Ir3InAl2 (P4/mmm), neutral Ir vacancy (8-fold site), 24-atom cell, from the pure elements
functional: LDA
remark: doubtful: it includes the strain energy of another functional's geometry
E<sub>f</sub>: 1.92 eV

V (vanadium), (111) film, thickness of about 8 Å, with substitution of the outermost V by W
functional: r2SCAN
work function Φ: 4.09 eV

Sc<sub>5</sub>Pd<sub>2</sub>Au (I4/mcm, #140), neutral Sc vacancy (V<sub>Sc</sub>) (12-fold site), supercell of 32 atoms
functional: HSE06
density of states within about 0.4 eV of the Fermi energy: 0.757 states/eV per atom

TiSnS<sub>4</sub> (P3m1, #156), neutral Sn vacancy (V<sub>Sn</sub>) (site 1 of 2), supercell size: 36 atoms, reference: pure elements
functional: rev-vdW-DF2
remark: doubtful
E<sub>f</sub>: 5.43 eV

TiNiP (001) surface (Pnma, #62), thickness t = 3.4 Å
functional: HSE06
calculated band gap: 0.00 eV

CoTa<sub>2</sub>Se<sub>6</sub> (C2/m, #12)
functional: r²SCAN+rVV10
density of states within about 0.4 eV of the Fermi energy: 0.462 states/eV per atom

RuCo5Cu2 (P-6m2), Au substituting for Cu, 25% Au
functional: r2SCAN
density of states within about 0.4 eV of the Fermi energy: 0.824 states/eV per atom
spin polarization around the Fermi energy: -48.82 %
total spin moment m<sub>s</sub> of the cell: 19.96 μB
maximum local spin moment: 1.952 μB

YRh<sub>2</sub>Ga<sub>2</sub> (Cmme, #67)
functional: r2SCAN
density of states within about 0.4 eV of the Fermi energy: 0.477 states/eV per atom